DFT results

Within r2SCAN, AuTi2W [Ama2] is found to have an electron-phonon coupling constant λ of 0.408 and a conduction-electron mean free path at 300 K of 3.516 nm. TiW3 [P2/m] was studied in PBEsol, where its electron-phonon coupling constant λ equals 0.419 and its conduction-electron mean free path at 300 K equals 7.575 nm. Within r2SCAN, GaIrMgRu [F-43m] (fixed MgRuIrSn cell) is found to have an electron-phonon coupling constant λ of 0.769 and a conduction-electron mean free path at 300 K of 3.372 nm. NiRhSr [Imma] (fixed CaRhNi cell) was studied in r2SCAN, where its electron-phonon coupling constant λ equals 0.226 and its conduction-electron mean free path at 300 K equals 8.761 nm.